| formula | system | functional | stretched O-H bond length in the TS geometry (bond breaking) [Å] | ν_imag of the transition state (magnitude, slab frozen) [cm⁻¹] | Bader charge on the adsorbate in the transition state (net) [e] | zero-point vibrational energy correction to the forward reaction barrier [eV] |
|---|---|---|---|---|---|---|
| reaction OH* → H* + O* on Ru/Si-terminated CsCl-type RuSi(110) precovered with 12.3 Si per nm² | surface cell area 0.97 nm² | rev-vdW-DF2 | 1.25 | 1446 | -1.23 | -0.16 |